{"formula": "Hg2Ge2O5", "sg": "C2", "xc": "DFT-HSE06", "remark": "without LO-TO splitting", "highest zone-center phonon [cm-1]": 929}
{"formula": "InAl(BO3)2", "sg": "R-3", "xc": "DFT-HSE06", "remark": "without LO-TO splitting", "highest zone-center phonon [cm-1]": 1277}